Simulation summary

Calculations on rutile CrO2 in P42/mnm with r2SCAN+U, with independent particles yield a thin-film extinction coefficient (k) at λ = 248 nm of 1.55 and a refractive index n of the film at 248 nm of 2.44.
Calculations on PbTi(BO3)2 in R-3 with DFT-HSE06 yield a calculated bandgap of 3.97 eV.
With DFT-HSE06, we obtain for radium manganese phosphide (RaMn<sub>2</sub>P<sub>2</sub>) in I4/mmm, no. 139 a calculated bandgap of 1.13 eV.
Calculations on Mg<sub>3</sub>S<sub>2</sub>Se in Cc, no. 9 with Boltzmann equation in r2SCAN yield a lattice thermal conductivity anisotropy ratio κ<sub>max</sub>/κ<sub>min</sub> at 300 K (BTE, r2SCAN) of 1.22, a lattice thermal conductivity along the least conductive direction at 300 K (BTE, r2SCAN) of 12.11 W m⁻¹ K⁻¹, an average phonon linewidth-to-frequency ratio at 300 K from the Boltzmann transport equation with r2SCAN of 0.68 % and a directionally averaged lattice thermal conductivity κ<sub>L</sub> at 300 K from the r2SCAN phonon BTE of 13.43 W m⁻¹ K⁻¹.